When the (110) face of SrCa2Zn3 (P4/mmm, #123) (5.2 Å thick layer) is calculated with r²SCAN, the density of states within about 0.2 eV of the Fermi level is 0.697 states/eV per atom.

We ran r²SCAN on the (110) surface of Sc3Ru2Cu (P4/mmm) (9.1 Å film) (remark: doubtful) and found that its density of states within about 0.2 eV of the Fermi level is 0.648 states/eV per atom.

We ran r²SCAN on the (11-20) face of BaSrPd2P2 (P-3m1, #164) (6.2 Å thick layer) and found that its density of states within about 0.2 eV of the Fermi level is 0.806 states/eV per atom.

When Mg8Ga (I4/mmm, #139) is calculated with HSE, the density of states within about 0.2 eV of the Fermi level is 0.325 states/eV per atom.

When a slab model of the (001) surface of Hf2CoNi6 (thickness ≈ 12 Å, indices referred to the ordered cell, Ru substituted for the outermost Ni) is calculated with TM, the density of states within about 0.2 eV of the Fermi level is 1.056 states/eV per atom.

We ran HSE on the (100) face of BaPt2Al2 (P4/nmm, #129) (8.9 Å thick layer) (remark: doubtful) and found that its density of states within about 0.2 eV of the Fermi level is 0.366 states/eV per atom.

We ran r2SCAN+D3(BJ)-ATM on the (101) face of Rh5Zn (P4/mmm, #123) (13.1 Å thick layer) and found that its density of states within about 0.2 eV of the Fermi level is 1.351 states/eV per atom.

We ran GGA-PBEsol on NaPdTl2F6 (I4/mmm, #139) and found that its density of states within about 0.2 eV of the Fermi level is 0.495 states/eV per atom.